Simulation summary

compound	space group	case	method	remark	result
amorphous In-Ga-Zn oxide (In:Ga:Zn = 1:1:2)	-	O atom (neighbours Zn at 2.03 Å (which has 4 O), In at 2.11 Å (6 O), Ga at 2.15 Å (5 O), In at 2.31 Å (4 O), Zn at 2.45 Å (5 O); 3.26 Å from the defect) at an O vacancy holding one H (charge -1; as H on metal; the missing O was bonded to 1 In, 1 Ga and 2 Zn; nearest metals In at 2.0 Å, Zn at 2.0 Å, Zn at 2.1 Å, Ga at 2.2 Å and Zn at 3.4 Å)	DFT (r2SCAN)	not checked against measurements; a learned potential made the glass; metals trap two of the electrons, and in HSE06 such forms are almost never as stable as charge +1; without the cell's charged background, about 0.2 eV higher per unit of positive charge; with the core hole its sign may differ	initial-state oxygen 1s core-electron binding energy minus its mean value in the film without defects -0.55 eV; initial-state chemical shift of the O 1s XPS binding energy from the same atom's defect-free value -0.70 eV
a bilayer of ZrSSe (Se-Zr-S from the bottom) on PtSe2 in AbC AcB stacking	-	sites lettered from the bottom, anions in capitals, strained to a common lattice	rev-vdW-DF2	not checked against measurements	potential step (top vacuum minus bottom vacuum) 163.5 mV; rigid-layer shear mode frequency 14.1 1/cm; layer-breathing mode (LBM) frequency for rigid layers 29.4 1/cm
titanium carbide	Fm-3m	germanium diffusing by the vacancy mechanism, on the C sublattice, in a pair with one C vacancy	DFT (r2SCAN)	-	QTAIM (Bader) net atomic charge of Ge at the saddle point -0.52 e; magnetic moment of Ge at the transition state 0 μ_B; relaxation volume at the saddle point 19.0 Å3; minimum Ge-C distance at the transition state 1.95 Å; minimum Ge-Ti distance at the transition state 2.36 Å
monoclinic zirconia	P2$_{1}$/c	scandium–tantalum defect pair (Sc$_{Zr}$–Ta$_{Zr}$), defect charge of 0	DFT (r2SCAN)	-	net Bader charge of one oxygen atom located 1.2 Å from the centre of the defect -1.26 e; net Bader charge of one oxygen atom located 1.4 Å from the centre of the defect -1.31 e; net Bader charge of one oxygen atom located 2.5 Å from the centre of the defect -1.25 e; net Bader charge of one oxygen atom located 2.7 Å from the centre of the defect -1.36 e; net Bader charge of one oxygen atom located 2.8 Å from the centre of the defect -1.34 e; net Bader charge of one oxygen atom located 2.9 Å from the centre of the defect -1.36 e
ruthenium monosilicide	Pm-3m	sheared along [001] on (110), cell otherwise free to relax	DFT (r2SCAN)	past the first instability in r2SCAN	strain along the plane normal under 14% shear 2.0 %; strain along the plane normal under 17.5% shear 3.2 %; strain along the plane normal under 21% shear 4.6 %; strain along the plane normal under 24.5% shear 6.0 %; strain along the plane normal under 28% shear 7.3 %; strain along the plane normal under 31.5% shear 8.7 %
reaction ScBr$_{3}$(gas) + 5/6 Si$_{3}$H$_{8}$(gas) ⟶ ScSi(solid) + 3/2 SiBr$_{2}$(gas) + 10/3 H$_{2}$(gas)	-	-	r2SCAN+rVV10//rev-vdW-DF2	this method missed its lab check, putting depositions too far uphill	ΔE$_{elec}$ of reaction 2.60 eV; reaction free energy at 200 °C with each gas at 1 bar 0.95 eV; reaction free energy at 300 °C with each gas at 1 bar 0.65 eV; reaction free energy at 400 °C with each gas at 1 bar 0.35 eV
the aqueous cleavage of the Si-Sn bond of SiH2(OH)-SnH3 (a cluster model of SiGeSn) by F⁻	-	3 further explicit waters, etchant at 1 mol/L, associative path	PBE0-D3(BJ)/SMD//B3LYP-D4	this method missed its lab check; no saddle was found, so a constrained structure stands in for it	Gibbs free energy change at 25 °C from the separated reactants to transition state 1 (Si-F bond-forming step) 40.1 kJ/mol
AlCl3* on Cl-precovered Al-terminated γ-TiAl(110) (8.8 Cl per nm²)	-	simulation cell of 1.37 nm² in the surface plane	rev-vdW-DF2	the surface itself rearranges; the layer rearranges into a higher form than its reference, and a lower one may exist; an adsorbed state may be short-lived; the layer has a lower arrangement that the search missed; the search may have missed a lower arrangement of the layer; may include a further rebuilding of the surface; the layer is metastable	shortest Al_ads–Al_surf distance 2.68 Å; minimum adsorbate–surface Al–Ti distance 2.73 Å; minimum adsorbate–surface Cl–Al distance 2.38 Å; maximum Al-Cl bond length within the adsorbate 2.32 Å
beta-silicon nitride	P6$_{3}$/m	silicon–silicon defect pair (Si$_{N}$–Si$_{N}$), charge -1, spin 1/2, on the N site with 3 Si at a mean 1.73 Å and the N site with 3 Si at a mean 1.73 Å, about C1 symmetry, nucleus: Si with 4 N at 1.72 to 1.80 Å, 2.7 Å from the atom with the most spin	hybrid DFT (HSE06)	this charge is never the stable one	atomic spin population (Voronoi partitioning) 0.151 electrons; site-projected net spin of s character (PAW sphere) 0.001 electrons; p-orbital spin population in the atom's PAW sphere 0.027 electrons; d-orbital spin population in the atom's PAW sphere 0.022 electrons
amorphous Zn2SiO4	-	reaction Zn-O + NH3 → Zn-NH2 + H-O of one molecule with one Zn-O bond, at one 2.07 Å bond picked as typical, with the attacked Zn bonded to 4 O, and the leaving O to 1 Si and 3 Zn at angles of 98°, 113° and 121° to the bond, at the transition state	r2SCAN+rVV10	a learned potential made the glass; other bonds change too	interatomic distance from the attacked Zn center to the leaving-group O 3.52 Å; Zn(attacked)–N(molecule) distance 2.48 Å; distance between the N of the molecule and the transferred H 1.56 Å; distance between the leaving O and the transferred H 1.06 Å
clean Ru(0001)	-	one impact of a neutral 50 eV Ar atom, perpendicular impact, aimed 0.77 Å laterally from a surface Ru at the very top and 1.30 Å from a deeper Ru 2.0 Å beneath the top, 0 K slab, at the instant of greatest force on the projectile	RPBE on r2SCAN geometries	not checked against measurements; one trajectory, not a mean	E$_{pot}$ − E$_{pot}$(slab at rest, projectile at ∞) 28.82 eV
amorphous oxide of In and Ga in the atomic ratio 1:2	-	O atom (bonded to 3 In and 1 Ga; 3.28 Å from the defect) at an O vacancy (charge 0; the missing O was bonded to 1 In and 2 Ga; nearest metals Ga at 1.5 Å, In at 1.9 Å, Ga at 2.4 Å, In at 3.2 Å and Ga at 3.6 Å)	DFT (r2SCAN)	such values missed their lab check; a learned potential made the glass	C_Q (e²qQ/h) of ¹⁷O 2.85 MHz; η$_{Q}$ 0.85
clean Ir(111)	-	band of the Ir-O stretch of O bonded to C and Ir (one mode per cell) at the reacting site before the step OMe* + H* → MeOH (earlier: MeOH dissociates at a bond to H), in-plane cell area of 1.0 nm²	DFT-PBEsol	such values missed their lab check in r2SCAN+rVV10	harm. freq. 492 1/cm
SiO$_{2}$/Si$_{3}$N$_{4}$	-	N atom (bonded to 1 B at 1.49 Å and 2 Si at 1.77 Å; bonded to the added B; 5.2 Å into the amorphous Si3N4 from the interface) at a Si dangling bond (backed by three N) with B in place of the Si (charge -2; 6.6 Å into the amorphous Si3N4 from the interface) in a stack	HSE06 ΔSCF	atoms' shifts narrowly missed their lab check; one small model of the interface; its carriers may lie in a trap of the stack's own	change in the same atom's N 1s binding energy on introducing the defect -1.13 eV
clean GaAs(110) under +1.5% biaxial strain	-	reaction AsH3(g) → AsH2* + H* (dissociative adsorption; AsH2 goes to the Ga atom and H to the As atom) at two bonded surface atoms (bare Ga and bare As), A = 1.39 nm² per surface cell	transition-state theory on HSE06-D3(BJ)//r2SCAN+rVV10	r2SCAN+rVV10 missed its lab check on barriers	lg(r/s⁻¹) per free surface site, gas → TS, 1 Torr, 400 °C -0.3; lg(r/s⁻¹) per free surface site, gas → TS, 1 Torr, 550 °C 0.3; lg(r/s⁻¹) per free surface site, gas → TS, 1 Torr, 700 °C 0.7; log k (base 10, s⁻¹) referenced to the adsorbed state, T = 400 °C 3.9; log k (base 10, s⁻¹) referenced to the adsorbed state, T = 550 °C 5.5; log k (base 10, s⁻¹) referenced to the adsorbed state, T = 700 °C 6.5
argutite (germanium dioxide)	-	nickel substitutional on germanium (Ni$_{Ge}$), charge -1, spin 1/2, about D2h symmetry, nucleus: Ni with 6 O at 1.88 to 2.00 Å, part of the defect and with the most spin	hybrid DFT (HSE06)	not checked against measurements	⁶¹Ni quadrupole coupling constant -58.7 MHz; quadrupolar asymmetry parameter η$_{Q}$ 0.03